Crystal; Space group; Case; Functional; Volume [Å³ per atom]
BaPtBiO₆ (barium platinum bismuth oxide); P312, #149; -; DFT (r2SCAN); 16
BaTiS₄ (barium titanium sulfide); C2/c, #15; biaxial ε_∥ = -1%, (100) plane; DFT-PBEsol; 26